According to r2SCAN, Cl4HNa5 (11-20) (#166) (5.8 Å film) has an electron affinity of 1.3 eV.
According to r2SCAN, Ga6P5Sb (010) (#8) (11.7 Å film) has an electron affinity of 4.3 eV.
At the HSE12s level, the (100) surface of MgAg2GeO4 (I-4) (7.5 Å film) shows an electron affinity of 4.9 eV.
According to r2SCAN, a (010)-oriented surface of SiC (silicon carbide) (#38) (12.6 Å film) has an electron affinity of 4.3 eV. When SiC (6H, P63mc) is measured, the electron affinity is 3.3 eV.